Y3RhSn2 (Pnma), (101) face
functional: DFT-r2SCAN
remark: on (101), next to Y
barrier to splitting adsorbed CH4 in r2SCAN: 1.08 eV
barrier to splitting gaseous CH4 in r2SCAN: 0.88 eV
energy of CH4's fragments side by side in r2SCAN: -1.25 eV
transition-state energy for splitting CH4 in r2SCAN: 0.88 eV